Simulation summary

[r²SCAN] underdense amorphous InGaZnO4 of density 4.75 g/cm³, O atom (bonded to 1 In and 3 Zn; 3.35 Å from the defect) at interstitial H (charge +1; as a hydroxyl; nearest metals Zn at 2.5 Å, In at 2.6 Å, Zn at 2.6 Å, In at 2.8 Å and In at 3.0 Å) (remark: such values missed their lab check; a learned potential made the glass): ¹⁷O quadrupole coupling constant (C_Q) = -3.00 MHz, EFG asymmetry parameter η = 0.81
[ωB97M-V//ωB97X-D3(BJ)] the gas-phase dissociation CH2FCH2⁺ (rearranged) → CH2F + CH2⁺, parent molecule: 2-fluoroethyl radical (remark: not checked against measurements): reaction energy for dissociation at 0 K = 6.99 eV
[rev-vdW-DF2 on r2SCAN+rVV10 geometries] amorphous Si28B6P4O75 (BPSG, 3 B : 2 P : 14 Si), reaction P-O + H2O → P-OH + H-O of one molecule with one P-O bond, at a representative 1.56 Å P–O bond, attacked P coordinated by 4 O, leaving O by 1 P and 1 Si, P–O–Si angle 147° (remark: barely checked against measurements; the glass is a bond-switching model; other bonds change too; probably about 0.2 eV too low, to judge by coupled cluster on molecules; the highest of 2 saddles; the H passes by way of another atom; includes the molecule's move from another atom, where it may react more easily; a higher saddle may lie on the way): activation energy Ea from the lowest-energy pre-reaction state at the bond = 1.70 eV
[PBEsol ΔSCF on r2SCAN+rVV10 geometries] bare RuAl(110), surface Ru atom (bonded to H, 6 Al and 4 Ru, and to Ge of the adsorbate; 0.1 Å above the adsorbate-free surface's top heavy atom; one of 2 alike) beside reacted GeH4 (split into GeH2 (on Ru) and 2 × H (on Ru)), coverage 1.00 per nm² (remark: its lab check passed, but had no case like this; its calibration, in a metal, may not carry over; other products may be lower): Ru 3d5/2 binding energy (referenced to the Fermi level, calibrated to one measured line) = 278.88 eV
[scalar-relativistic r2SCAN] an isolated pair of neutral Ne and Tc atoms, lowest electronic state found: E(HOMO) at a distance of 1.1 Å = -4.08 eV, E(HOMO) at a distance of 1.2 Å = -4.05 eV, E(HOMO) at a distance of 1.3 Å = -3.98 eV, E(HOMO) at a distance of 1.4 Å = -3.90 eV, E(HOMO) at a distance of 1.5 Å = -3.69 eV, E(HOMO) at a distance of 1.6 Å = -3.49 eV
[r²SCAN] aluminium nitride, P_Al, net charge -2, off-centre P in the optimised geometry: distance of the phosphorus atom from its nominal lattice position = 0.59 Å
[harmonic transition-state theory on optB88-vdW//rev-vdW-DF2] bond scission in cyclo[C(CH2CH3)(SiI)CHCHCHCH]* giving (EtCp)* and SiI* on the Ni-terminated (100) facet of δ-Ni2Si (cell edges b < a < c) (remark: the same calculation in rev-vdW-DF2 missed its lab check on barriers; only an estimate, as no saddle converged): 200 °C forward rate constant, log10(k/s⁻¹) = 6.9, 300 °C forward rate constant, log10(k/s⁻¹) = 8.0, 400 °C forward rate constant, log10(k/s⁻¹) = 8.8
[optB88-vdW on rev-vdW-DF2 geometries] adsorbate-free Co(0001) surface, ordered monolayer of the carboxylic acid C7H6O2 (R-COOH → RCOO* + ½ H2, R = phenyl), Γ = 3.81 molecules nm⁻², 2/cell (remark: this kind of calculation missed its lab check; such changes were mostly too negative; noisy by about 0.05 eV): work function shift relative to the uncoated surface = -1.53 eV
[optB88-vdW//rev-vdW-DF2] reaction Ru(CH2CHCHCH2)(PhEt)* → Ru(CH2CHCHCH)(PhEt)* + H* on Ru(0001) precovered with 3.8 NH per nm², 1.59 nm² cell, PhEt: ethylbenzene (remark: the same calculation in rev-vdW-DF2 missed its lab check on clean surfaces' barriers): ETS − EIS, with the adsorbed reactant as initial state = 0.61 eV, transition-state energy referenced to the vapour-phase reactant = -1.42 eV, ΔΔE_TS (covered − clean, each vs. gas phase) = 1.18 eV
[LAK on r2SCAN geometries] amorphous In-Ga-Zn oxide (In:Ga:Zn = 3:2:1), O atom (bonded to 3 In and 1 Ga; 3.29 Å from the defect) at interstitial H (charge +1; as a hydroxyl; nearest metals In at 2.5 Å, In at 2.7 Å, In at 2.7 Å, In at 2.9 Å and Ga at 2.9 Å) (remark: such values missed their lab check; a learned potential made the glass): ¹⁷O quadrupole coupling constant (C_Q) = -3.11 MHz
[RPBE on rescaled r2SCAN geometries] rhodium aluminide (Pm-3m), freestanding nanowire (growth direction [110], diameter 1.2 nm), Al18Rh18 per period, 36 atoms in total (remark: not checked against measurements): excess energy with respect to bulk at 0 K = 0.594 eV/atom, energy relative to bulk, normalised to the nominal surface area (T = 0 K) = 2.10 J m-2
[ωB97M-V/SMD//B3LYP-D4] first intermediate in the aqueous cleavage of the Ga-O bond of Ga(OH)2(H2O)-OSi(OH)3 (a cluster model of a silicate of Ga) by HCl, 3 further explicit waters, etchant at 1 mol/L, its parts already together, a path on which the metal first binds the new group; at this point: with the bond whole and a new group other than water on the metal: WBI(Ga–O_leaving) = 0.63, IAO net charge q(Ga) of the central atom = 1.24 e, IAO charge on the leaving O = -1.02 e, Wiberg index of the Ga–Cl bond just formed = 0.85
[r2SCAN-D4//ωB97X-D3(BJ)] gas-phase dissociation AlMe2(NMe2) → AlMe2 + NMe2 (remark: not checked against measurements): BDE at 0 K = 3.78 eV
[r2SCAN+rVV10] a parallel bilayer of GaSe sliding from AbbA BccB to AbbA CaaC stacking, sites lettered from the bottom, anions in capitals (remark: not checked against measurements; the shear stress is rough): ideal interlayer shear strength = 266 MPa
[ωB97M(2) with measured sublimation enthalpies] reaction 3 MoO2Br2(g) + 4 CO(g) → Mo(s) + 2 MoOBr3(g) + 4 CO2(g) (remark: the same calculation in ωB97M-V missed its lab check): reaction enthalpy ΔH at T = 298 K = -1.95 eV
[HSE06 (partly with r2SCAN force constants) + T-matrix and Boltzmann transport] gallium(III) nitride, Y_Ga, neutral defects at 1e20 cm⁻³ (remark: the same calculation in r2SCAN missed its lab check; from a small supercell, whose images affect the defect strongly): defect contribution to the mean phonon scattering rate at 1 THz = 0.18 ns⁻¹, defect contribution to the mean phonon scattering rate at 1.5 THz = 1.0 ns⁻¹, defect contribution to the mean phonon scattering rate at 2 THz = 4.4 ns⁻¹, defect contribution to the mean phonon scattering rate at 3 THz = 81 ns⁻¹, defect contribution to the mean phonon scattering rate at 4 THz = 93 ns⁻¹, defect contribution to the mean phonon scattering rate at 6 THz = 29 ns⁻¹
[r2SCAN+rVV10//rev-vdW-DF2] CH3NH* → CH3N* + H* on the Si-terminated Mo3Si(110) surface (remark: not checked against measurements): reaction energy at infinite separation of the adsorbed species = 0.39 eV
[r2SCAN on HSE06 geometries] monoclinic hafnium dioxide (P21/c), V_O-Ti_Hf, charge 0, spin 1, on the O site with 3 Hf at a mean 2.08 Å, about C1 symmetry, nucleus: Ti with 6 O at 2.04 to 2.26 Å, part of the defect and with the most spin (remark: transition-metal guests' couplings missed their lab check; the orbital term is left out, and may be large; in a test radical the isotropic part was over 25% off the all-electron value): ⁴⁷Ti anisotropic hyperfine coupling b (A∥ = a + 2b) = 7.42 MHz
[PBEsol ΔSCF on HSE06 geometries] amorphous Al2O3 on bixbyite In2O3(001), O atom (bonded to 2 Al at 1.93 to 1.98 Å and 2 In at 2.14 to 2.17 Å; at the interface) in a stack (remark: atoms' shifts narrowly missed their lab check; one small model of the interface): core-level O 1s binding-energy shift (relative to the mean line inside the bixbyite In2O3) = 0.63 eV, initial-state part of the O 1s shift (relative to the mean line inside the bixbyite In2O3) = -0.01 eV, final-state (screening) part of the O 1s shift (relative to the mean line inside the bixbyite In2O3) = 0.64 eV
[PBEsol on HSE06 geometries] hafnium zirconate (Pc), Al_Hf, polar orthorhombic phase, Hf and Zr in alternate (001) planes, charge +1, spin 1, about C1 symmetry, nucleus: O with 1 Al at 1.94 Å, 1 Zr at 2.41 Å and 1 Hf at 2.57 Å, with the most spin (remark: a lower, rearranged state exists): isotropic hyperfine interaction with the oxygen-17 nucleus = -14.9 MHz, anisotropic part b of the ¹⁷O hyperfine interaction (A∥ = a_iso + 2b) = -46.7 MHz, ¹⁷O quadrupole coupling constant = -9.12 MHz, spin-up minus spin-down electron count in the atom's Voronoi cell = 0.709 electrons
[RPBE ΔSCF on r2SCAN+rVV10 geometries] bare CoSi2(111), ending in a Si-Co-Si trilayer, C atom (in C2H5; bonded to 3 H and C) of reacted ZnEt2 (split into C2H5Zn (on Co and Si) and C2H5 (on Si)), coverage 0.91 per nm² (remark: its lab check passed, but had no case like this; other products may be lower): C 1s binding energy (referenced to the Fermi level, calibrated to one measured line) = 283.92 eV
[HSE] an O vacancy near the interface of SiO2 on Si3N4, 0.4 Å into the amorphous Si3N4 from interface 2, at a site bonded to 2 Si (remark: one site in one model; this method missed its lab check): effective U for charge state +1 = -1.10 eV
[LAK + Boltzmann transport with a constant mean free path] La4C2Br5 (Immm), crystal structure from r²SCAN, cell edges a, b, c in order of increasing length (remark: the same calculation in r2SCAN missed its lab check; without dispersion, so weakly bound layers or chains may lie too far apart; a component's sign depends on the scattering that is assumed; may not be converged; so anisotropic that a polycrystal's value can lie far from the mean; numerically unsure, as it hardly conducts in one direction): ordinary RH at 295 K (H ∥ a, low-field limit, negative if electron-like) = -9.48 ×10⁻¹⁰ m³/C, 295 K ordinary Hall coeff. (low field, B along b, − for electrons, + for holes) = -20.3 ×10⁻¹⁰ m³/C, 295 K low-field ordinary Hall coefficient (B along c, electrons negative, holes positive) = -14.0 ×10⁻¹⁰ m³/C, ordinary ⟨RH⟩ (295 K, B → 0, orientation average) = -14.6 ×10⁻¹⁰ m³/C
[rev-vdW-DF2//r2SCAN+rVV10] initially bare W(110), after adsorbing 21.2 F per nm², reaction F(g) → F(surface), 0.85 nm² cell (remark: r2SCAN+rVV10 missed its lab check; a rebuilt layer, which a real surface needn't reach): mean differential reaction energy over the range from zero to this coverage = -4.81 eV
[r²SCAN] amorphous InGaZnO_x (In/Ga/Zn molar ratio 1/2/1), In atom (with a share of the trapped electrons; neighbours O at 2.12, 2.17, 2.26 and 2.28 Å; nearest metal Ga at 2.64 Å; 1.74 Å from the defect) at an O vacancy (charge 0; the missing O was bonded to 1 In and 2 Ga; nearest metals Ga at 1.4 Å, In at 1.7 Å, Ga at 2.9 Å, Zn at 3.3 Å and Ga at 3.4 Å) (remark: such values missed their lab check, which had only other elements; a learned potential made the glass): ¹¹⁵In nuclear quadrupole coupling constant (C_Q) = -339 MHz, EFG asymmetry parameter η = 0.36
[r2SCAN+rVV10] initially clean Si(100)-p(2×2) with buckled dimers after adsorption of 13.5 Br atoms per nm², A = 1.18 nm² per surface cell (remark: a rebuilt layer, which a real surface needn't reach): N_broken (back bonds, per cell) = 9
[transition-state theory on HSE06-D3(BJ)//r2SCAN+rVV10] amorphous TiO2 with 4.1 OH nm⁻² after the reaction O-H* + MoO2Cl2 → O-MoO2Cl* + HCl, reaction MoO2Cl* + H2 → MoHO2* + HCl, 1.46 nm² periodic slab, gas held at 10 Pa (remark: not checked against measurements; one patch of a glass that a learned potential made; the precursor's own reaction is doubtful): Arrhenius activation energy of the reaction from the adsorbed state at 250 °C = 1.33 eV, log10 of the rate constant from the adsorbed state in s⁻¹ at 250 °C = -3.6, log10(k_−1/s⁻¹) for the reverse step at 250 °C = 5.5, Ea,des of the gaseous product at 250 °C (Arrhenius) = 0.35 eV, log10 of the desorption rate constant of the gaseous product in s⁻¹ at 250 °C = 11.7, log10 of the probability of reaction per gas-surface collision at 250 °C = -15.8
[HSE] O vacancy with 2 N in place of 2 O beside it near the interface of amorphous HfO2 on amorphous In2O3, 0.6 angstroms inside the In2O3 (amorphous) from interface 1 (remark: one site in one model): total spin magnetic moment (q = 0) = 0.00 μ_B
[LAK] O vacancy in an W(110)/amorphous HfO2/W(110) stack with 6.2 more O per nm², distance to the outermost electrode plane 1.5 Å, interface 1, neighbours: 1 Hf, 2 W, sheet density 8.8×10¹³ cm⁻² (remark: one site in one model; only its sign was checked against measurements): change in n-type Schottky barrier height, ΔSBH_n (positive with rising EWF) = -0.02 eV
[LAK + Boltzmann transport with a constant mean free path] YAuAl (Pnma), relaxed using the r2SCAN functional, b the shortest axis and c the longest (remark: the same calculation in r2SCAN missed its lab check; so anisotropic that a polycrystal's value can lie far from the mean): apparent carrier concentration from the magnitude of the mean Hall coefficient at 295 K = 4.33 ×10²² cm⁻³, Hall mobility at 295 K normalized to a 1 nm mean free path = 0.795 cm² V⁻¹ s⁻¹
[DLPNO-CCSD(T)/CBS//B3LYP-D4 plus ωB97M-V/SMD solvation with no outer waters and a literature proton hydration energy] dissociation of aqueous [WF5(OH)] into H⁺ and [WOF5]⁻ (remark: the same calculation in ωB97M-V/SMD missed its lab check; the method's mean absolute error on like measurements is 4.4 log units): acid ionization constant (pK_a) at 25 °C = -21.5
[r2SCAN with half a core hole] amorphous InGaZnO_x (In/Ga/Zn molar ratio 10/1/1), O atom (neighbours In at 2.07 Å (which has 5 O), In at 2.10 Å (6 O), In at 2.16 Å (6 O)), undefected host, quenched structure no. 2, broadening width 1 eV, energies corrected to reproduce the experimental peak in ZnO (remark: such values missed their lab check; a learned potential made the glass): photon energy at which the O K-edge absorption cross section first reaches 0.25 Mb = 531.15 eV, absorption-weighted mean photon energy ⟨E⟩ at the O K edge from 528 to 548 eV = 538.05 eV, energy of the 1st of 3 peaks in the oxygen K-edge X-ray absorption spectrum = 533.7 eV, energy position of oxygen K-edge XANES peak 2 of 3 = 536.0 eV, oxygen K-edge NEXAFS peak position (3rd peak out of 3) = 539.4 eV